First-principles data

At the r2SCAN on r2SCAN+rVV10 geometries level, a surface Zn atom (bonded to 3 O, and to S of the adsorbate; 1.4 Å below the adsorbate-free surface's top heavy atom) beside reacted EtSH (split into C2H5S (on Zn) and H2O (with OH from the slab, with no bond to the surface)) on hydroxylated wurtzite ZnO(10-10) slab with surface densities of 3.0 terminal OH, 3.0 bridging OH and 3.0 H2O per nm² (coverage 0.75 per nm²) (remark: other products may be lower) shows a ground-state q_Bader(Zn) of 1.16 e and a Bader charge on Zn in the core-hole state, including the charge of the hole of 1.71 e.